Simulation summary

* BaMg5Ag2 in Immm, orthorhombic: r2SCAN meta-GGA average volume of barium atoms by Bader partitioning 30.9 Å^3, average volume of magnesium atoms by Bader partitioning 14.3 Å^3, average volume of silver atoms by Bader partitioning 51.3 Å^3
* Cr2ZnC in P6_3/mmc, hexagonal: r2SCAN meta-GGA average volume of chromium atoms by Bader partitioning 10.0 Å^3, average volume of zinc atoms by Bader partitioning 15.6 Å^3, average volume of carbon atoms by Bader partitioning 9.5 Å^3
* YNi4B in P6/mmm, hexagonal: r2SCAN meta-GGA average volume of yttrium atoms by Bader partitioning 13.9 Å^3, average volume of nickel atoms by Bader partitioning 12.8 Å^3, average volume of boron atoms by Bader partitioning 7.8 Å^3
* Zr2Rh5Ir in Pbam, orthorhombic: r2SCAN meta-GGA average volume of zirconium atoms by Bader partitioning 11.6 Å^3, average volume of rhodium atoms by Bader partitioning 16.1 Å^3, average volume of iridium atoms by Bader partitioning 18.1 Å^3
* NaCuGa2Se4 in I-4, tetragonal: r2SCAN meta-GGA average volume of sodium atoms by Bader partitioning 9.6 Å^3, average volume of copper atoms by Bader partitioning 16.6 Å^3, average volume of gallium atoms by Bader partitioning 15.1 Å^3, average volume of selenium atoms by Bader partitioning 34.2 Å^3
* Ca3Cr3N5 in P-1: r2SCAN meta-GGA average volume of calcium atoms by Bader partitioning 12.9 Å^3, average volume of chromium atoms by Bader partitioning 9.8 Å^3, average volume of nitrogen atoms by Bader partitioning 15.6 Å^3
* AgCo5S8 in F-43m, cubic: r2SCAN meta-GGA average volume of silver atoms by Bader partitioning 19.1 Å^3, average volume of cobalt atoms by Bader partitioning 10.0 Å^3, average volume of sulfur atoms by Bader partitioning 18.9 Å^3
* AgHgCdCl5 in C2/c, monoclinic: r²SCAN+rVV10 average volume of silver atoms by Bader partitioning 23.1 Å^3, average volume of mercury atoms by Bader partitioning 24.2 Å^3, average volume of cadmium atoms by Bader partitioning 15.6 Å^3, average volume of chlorine atoms by Bader partitioning 30.4 Å^3
* NdNiAl4 in Cmcm: r2SCAN meta-GGA average volume of neodymium atoms by Bader partitioning 20.1 Å^3, average volume of nickel atoms by Bader partitioning 27.5 Å^3, average volume of aluminum atoms by Bader partitioning 14.7 Å^3
* Ca3Rh7Zn2 in R-3m, rhombohedral: r2SCAN meta-GGA average volume of calcium atoms by Bader partitioning 12.9 Å^3, average volume of rhodium atoms by Bader partitioning 20.0 Å^3, average volume of zinc atoms by Bader partitioning 13.4 Å^3
* layered perovskite KLaTiO4: r2SCAN meta-GGA average volume of potassium atoms by Bader partitioning 18.5 Å^3, average volume of lanthanum atoms by Bader partitioning 17.8 Å^3, average volume of titanium atoms by Bader partitioning 7.1 Å^3, average volume of oxygen atoms by Bader partitioning 14.0 Å^3
* LiSc3I8 in R-3m: r²SCAN+rVV10 average volume of lithium atoms by Bader partitioning 4.0 Å^3, average volume of scandium atoms by Bader partitioning 12.5 Å^3, average volume of iodine atoms by Bader partitioning 45.8 Å^3